CsAuTe (space group Pmma), at 300 K by r2SCAN+rVV10 -> ω at 50% κph accumulation (100 nm grains) 25 1/cm, ω at 90% κph accumulation (100 nm grains) 137 1/cm
BaC2N4Zn (space group Pbca, No. 61) by r2SCAN -> wavenumber ν̃ of the most intense IR line 2042 1/cm, intensity of the strongest IR band 3493 km/mol, total intensity of the IR-active modes 7980 km/mol, maximum polar-mode LO frequency ωLO 2145 1/cm